First-principles data

optB88-vdW run on La2I5 [P21/m] finished: density of states within about 0.4 eV of the Fermi level = 0.760 states/eV per atom
PET-OMat-S (machine-learned potential) run on Mo2 Ta2 W3 (0001) surface [R-3m], 12.9 Å film finished: surface energy = 3.64 J/m²
HISS run on Ga2 Pt2 Zn1, (100) thin film, about 14 Å thick (on the ordered crystal's own axes), with Al for the outermost Ga finished: density of states within about 0.2 eV of the Fermi level = 0.234 states/eV per atom
rev-vdW-DF2 run on NbMoSe4 [R3m], neutral Nb-on-Mo antisite, 24-atom cell finished: density of states within about 0.4 eV of the Fermi level = 0.564 states/eV per atom
r2SCAN+D3(BJ) run on I6 In1 Lu1 [C2], two-dimensional (2D) nanosheet, 1 layer finished: cleavage energy = 0.17 J/m²
PBEsol run on Cd1 Cl5 Cs3 [I4/mcm], gallium on the cadmium site, 1 in 4 finished: net spin moment of the cell = 1 μB, largest spin moment on one atom = 0.303 μB
EAM (force field) run on Fe1 Ni2 [Cmcm] finished: volume = 10.5 Å³ per atom
PET-OMat-S (machine-learned potential) run on Ca6 S1 Se1 Te4 [C2/m] finished: bulk modulus = 41 GPa